First-principles data

NaCuF4 (P21/c); r²SCAN shifted to the HSE06 gap; long-wavelength refractive index 1.66; high-frequency dielectric constant 2.74; real part of the complex refractive index at 589 nm 1.71; Δn(λ → ∞) 0.256; birefringence Δn at 589 nm 0.280; Abbe value 14
Ag2ZnIn (P4/mmm); r²SCAN; K_0 82 GPa